Simulation summary

With AM05, we obtain for a substitutional Se impurity at the Cl site in Br2ClHK4 (space group P2/m) (substitution level 1/4) (remark: doubtful: it includes the strain energy of another functional's geometry) a substitution energy of 3.2 eV.
With WC, we obtain for a substitutional Au impurity at the Zn site in zinc telluride (space group P6422) (substitution level 1/12) (remark: doubtful: it includes the strain energy of another functional's geometry) a substitution energy of 0.9 eV.
With r2SCAN, we obtain for a substitutional F impurity at the O site (next to 1 W) in h-tungstia (space group P63/mcm) (substitution level 1/18) a substitution energy of -0.8 eV.
With BEEF-vdW, we obtain for a substitutional Ta impurity at the Nb site in Mn2NbZr (space group Fm-3m) (substitution level 1/8) (remark: doubtful: it includes the strain energy of another functional's geometry) a substitution energy of -0.2 eV.
Calculations on a substitutional Mg impurity at the Cu site in CuHfSe3Tl (space group Cmcm) (substitution level 1/6) with PBEsol yield a substitution energy of -0.6 eV.
With HSE06, we obtain for As substituting for Te (site 1 of 6) in TiMo3S2Te6 (space group P3m1) (1 in 24) (remark: doubtful: it includes the strain energy of another functional's geometry) a substitution energy of 0.7 eV.
Calculations on In substituting for Mg in BaMgAg (space group Pnma) (1 in 8) with MS0 (remark: doubtful: it includes the strain energy of another functional's geometry) yield a substitution energy of -0.6 eV.
Calculations on a substitutional Ta impurity at the Mo site in wolframite-type magnesium molybdate (substitution level 1/4) with PBEsol yield a substitution energy of -0.6 eV.